First-principles data

Within DFT (r2SCAN), Co₄PdAl₅ in P4/mmm is found to have a states at the Fermi level of 0.29 per eV per atom.
Zr4Co3Rh in R-3m was studied in DFT (r2SCAN), where its states at the Fermi level equals 0.59 per eV per atom.
Sr₂NiPd₄Sn₃ in P4̄m2 was studied in DFT (r2SCAN), where its states at the Fermi level equals 0.54 per eV per atom.
TlCuSbTe₃ in P2₁/m was studied in r2SCAN+rVV10, where its states at the Fermi level equals 0.37 per eV per atom.